Computed values

C6H18Cr2N12 (space group R-3) by r2SCAN -> magnetic moment per atom 0.16 Bohr magnetons per atom
CFeY2 (space group Immm) by SOGGA -> magnetic moment per atom 0.20 Bohr magnetons per atom
GeMnTe4Tl2 (space group I-42m) by LDA -> magnetic moment per atom 0.00 Bohr magnetons per atom
D03 AlFe3, under uniaxial strain of -0.75% in the [110] direction by r2SCAN (remark: doubtful: the cells may differ in a second way, such as a distortion that only some of them made, so their differences needn't come from the stated change) -> magnetic moment per atom 1.85 Bohr magnetons per atom; vs expt.: unstrained AlFe3 (Fm-3m): saturation moment per atom = 1.3 μB